1. BaNdFe2O5 (space group Pmma, No. 51): r2SCAN+U net moment without 4f moments 0.00 μB per formula unit